Calculated properties

## La4SiAsTe2 (P2/m)
r2SCAN+rVV10 results
elastic modulus c11: 109 GPa
elastic modulus c12: 32.5 GPa
elastic modulus c13: 46.2 GPa
elastic modulus c22: 108 GPa
elastic modulus c23: 46.1 GPa
elastic modulus c33: 93.3 GPa

## AuV4C2S (P-6m2, hexagonal)
r2SCAN results
bare intraband plasma frequency ħω_p: 3.36 eV
lowest principal unscreened plasma frequency: 2.63 eV
position of the lowest plasmon resonance: 10.53 eV
localised surface plasmon Q factor (−ε1/ε2) for 633 nm light: 0.07
solar absorptance of an opaque sample: 39 %
daylight transmittance of a 10 nm film: 21 %